Calculated properties

monoclinic Ca$_{8}$Gd$_{15}$AgO$_{32}$ (calcium gadolinium silver oxide) (space group #12) by hybrid DFT (HSE06) -> calculated E$_{gap}$ 1.93 eV
CsAl3Ge3O11 (space group P21) by DFT (r2SCAN) -> modulus of rigidity (G) 29 GPa, modulus of elasticity 73 GPa
(210)-oriented monoclinic ordered BeSn$_{0.5}$Si$_{0.5}$As$_{2}$ surface (space group #7) by DFT (r2SCAN) -> specific surface energy 0.77 J/m²
trigonal lithium oxide (Li$_{2}$O) (space group #162) by hybrid DFT (HSE06) -> calculated min. direct gap 4.98 eV
NaMn2FeO6 (space group P63/mcm) by r2SCAN+U -> average volume per atom 12.6 Å3/atom
La3CTe (space group Pnma) by DFT-PBEsol -> B$_{0}$ 52 GPa
tetragonal TiAl$_{2}$Ge (titanium aluminum germanide) (space group #119), (110)-oriented surface by DFT (LDA) -> vacuum work function 4.18 eV
(111)-oriented tetragonal Ta-Pd-In compound TaPd$_{9}$In$_{2}$ surface (space group #123) by DFT (r2SCAN) -> specific surface energy 1.75 J/m²
14H-SiC (space group P3m1) by GW (G0W0 from r2SCAN) -> calculated E$_{gap}$ 3.04 eV [measured: SiC (2H): band gap 3.33 eV (low temperature)]
tetragonal KY(C$_{2}$O$_{4}$)$_{2}$·4H$_{2}$O (space group #88) by r2SCAN+rVV10 -> average volume per atom 10.9 Å3/atom
Zr3Ge2C2 (space group R-3m), (0001) surface by DFT-PBEsol -> vacuum work function 4.96 eV
monoclinic RuTeS (space group #14) by DD-r2SCANH with spin-orbit coupling -> excess of the smallest direct bandgap over the fundamental bandgap at the DD-r2SCANH level 0.30 eV
tetragonal Ba$_{2}$HfO$_{4}$ (barium hafnium oxide) (space group #139) by DD-RSH-CAM with spin-orbit coupling -> calculated E$_{gap}$ 6.08 eV
(112)-oriented tetragonal Ti$_{2}$Co$_{2}$GeTe surface (space group #122), non-spin-polarized by DFT (r2SCAN) (remark: may be polar) -> specific surface energy 1.82 J/m²
(112)-oriented tetragonal Zr-Rh-Bi compound ZrRh$_{2}$Bi surface (space group #139) by DFT-PBEsol -> specific surface energy 1.06 J/m²
MgPt2Al2 (space group P-3m1) by hybrid DFT (HSE06) -> calculated E$_{gap}$ 0.00 eV